Computed values

compound & symmetry & system & theory & remark & mean phonon thermal conductivity κ_ph at a temperature of 300 K [W/mK] & mean phonon thermal conductivity κ_ph at 300 K, excluding phonon-isotope scattering [W/mK] & expt. \\
\hline
B3 BeSe & - & - & r²SCAN+D3(BJ) & - & 111.6 & 280.9 & - \\
BN & F-43m, cubic & +2.25% shear, axes [110] and [001] & PET-OMat-S+D3(BJ) (machine-learned potential) & - & 786.6 & 1625 & unstrained BN (cubic, F-43m): thermal conductivity = 760 W/(m K) (300 K) \\
rock-salt ZnO & - & - & r2SCAN & - & 11.82 & 11.99 & ZnO (wurtzite, P63mc): thermal conductivity = 0.54 W/(cm K) (300 K) \\
SiSSe & Cmmm & at 2 GPa & rev-vdW-DF2 & doubtful & 8.441 & 8.854 & - \\